First-principles data

DFT-r2SCAN gives SrLa2TaAs5 (P21/m) a magnetic moment of 0.00 μ_B/atom.

DFT-r2SCAN gives AsN<sub>3</sub>S<sub>20</sub>Cl<sub>4</sub> (P1) a magnetic moment of 0.00 μ_B/atom.

DFT-r2SCAN predicts that LiEuOSe (P4/nmm) (remark: the magnetic order is undecided) has a magnetic moment of 1.50 μ_B/atom.

DFT-r2SCAN gives TaCo<sub>3</sub>H (P6<sub>3</sub>/mmc) (remark: the magnetic order is undecided) a magnetic moment of 0.00 μ_B/atom.

r2SCAN+rVV10 predicts that Ge<sub>2</sub>Te<sub>3</sub> (F222) has a magnetic moment of 0.00 μ_B/atom.

DFT-HSE06 predicts that YH<sub>2</sub>BO<sub>4</sub> (Fdd2) has a magnetic moment of 0.00 μ_B/atom.

DFT-r2SCAN gives Na<sub>3</sub>Pt<sub>3</sub>Sb<sub>2</sub> (R-3m) a magnetic moment of 0.00 μ_B/atom.

r2SCAN+rVV10 gives ThHfTe<sub>4</sub> (P2/m) a magnetic moment of 0.00 μ_B/atom.

DFT-r2SCAN gives Fe₂NiIrAl (I4mm, tetragonal) a magnetic moment of 1.40 μ_B/atom.

DFT-r2SCAN gives RbMg<sub>8</sub>Se<sub>8</sub>Br (Pmc2<sub>1</sub>) a magnetic moment of 0.00 μ_B/atom.

DFT-HSE06 gives TlF<sub>2</sub> (P4/mmm) a magnetic moment of 0.00 μ_B/atom.

r2SCAN+U gives NaYNiRuO<sub>6</sub> (P2<sub>1</sub>) a magnetic moment of 0.00 μ_B/atom.

r2SCAN+rVV10 gives HgVO<sub>3</sub> (P-1) a magnetic moment of 0.00 μ_B/atom.

r2SCAN+rVV10 predicts that C2ONBr (P-1) has a magnetic moment of 0.00 μ_B/atom.

r2SCAN+D4 gives POCl3 (P21/c) a magnetic moment of 0.00 μ_B/atom.

r2SCAN+U gives MnWF<sub>5</sub> (Amm2) a magnetic moment of 0.00 μ_B/atom.

DFT-r2SCAN gives barium zinc oxide (BaZnO<sub>2</sub>) (I-42d) a magnetic moment of 0.00 μ_B/atom.

DFT-PBE gives MnFe (P4/mmm) a magnetic moment of 0.40 μ_B/atom.

DFT-PBE gives TaCr<sub>2</sub> (P6<sub>3</sub>/mmc) a magnetic moment of 0.00 μ_B/atom.

DFT-r2SCAN gives CeIr5Ge2 (Immm) a magnetic moment of 0.00 μ_B/atom.

DFT-r2SCAN predicts that Gd<sub>3</sub>Pd<sub>3</sub>Sb<sub>2</sub>As (P3m1) has a magnetic moment of 0.00 μ_B/atom.

DFT-r2SCAN gives CsScSb<sub>2</sub> (P-6m2) a magnetic moment of 0.00 μ_B/atom.

DFT-PBE predicts that dicesium telluride (Cs<sub>2</sub>Te) (P4<sub>2</sub>/mnm) has a magnetic moment of 0.00 μ_B/atom.

DFT-r2SCAN predicts that RbCoPd<sub>4</sub> (Cmmm) has a magnetic moment of 0.00 μ_B/atom.

DFT-PBE predicts that calcium metagermanate (CaGeO<sub>3</sub>) (R-3) has a magnetic moment of 0.00 μ_B/atom.

r2SCAN+U predicts that Ni<sub>3</sub>MnFe<sub>2</sub>O<sub>8</sub> (R-3m) has a magnetic moment of 0.07 μ_B/atom.

DFT-PBE predicts that B2 FeCo (Pm-3m) has a magnetic moment of 2.27 μ_B/atom. Experimentally, it has a saturation moment per atom of 2.35 μB (CsCl type (B2), atomically ordered).

DFT-PBE predicts that KLaTi<sub>2</sub>O<sub>6</sub> (P4/mmm) has a magnetic moment of 0.00 μ_B/atom.

r2SCAN+U gives Co2Al3F15 (P2/m) a magnetic moment of 0.00 μ_B/atom.

DFT-r2SCAN predicts that ZrOs2Si2 (Pbcm) has a magnetic moment of 0.00 μ_B/atom.

DFT-r2SCAN predicts that AgBiS2 (R-3m) has a magnetic moment of 0.00 μ_B/atom.

DFT-r2SCAN gives Cs2HgSn (P-4m2) a magnetic moment of 0.04 μ_B/atom.